CdHgS2 (C2), +2.4% biaxial strain in the (010) plane | r²SCAN (remark: doubtful: two programs disagree under PBEsol) | shortest S–neighbor distance in the first coordination shell 2.405 angstrom
Cd3ZnS3Te (No. 6) | HSE06 | shortest S–neighbor distance in the first coordination shell 2.338 angstrom | maximum first-shell bond length around sulfur 2.570 angstrom
Cu2Sc2STe3 (No. 5) | r²SCAN | shortest S–neighbor distance in the first coordination shell 2.261 angstrom | maximum first-shell bond length around sulfur 2.436 angstrom
InBiS2 (No. 12) | GGA-PBEsol | shortest S–neighbor distance in the first coordination shell 2.581 angstrom | maximum first-shell bond length around sulfur 2.775 angstrom
K2CaSn2S4 (No. 12) | GGA-PBEsol | shortest S–neighbor distance in the first coordination shell 2.476 angstrom | maximum first-shell bond length around sulfur 2.820 angstrom
Mo2S2SeTe (No. 8) | r2SCAN+D3(BJ) | shortest S–neighbor distance in the first coordination shell 2.410 angstrom | maximum first-shell bond length around sulfur 2.420 angstrom
W2MoS6 (No. 8) | r2SCAN+D3(BJ) | shortest S–neighbor distance in the first coordination shell 2.395 angstrom | maximum first-shell bond length around sulfur 2.408 angstrom
Sn5S2Te3 (Cm) | GGA-PBEsol | shortest S–neighbor distance in the first coordination shell 2.851 angstrom | maximum first-shell bond length around sulfur 2.956 angstrom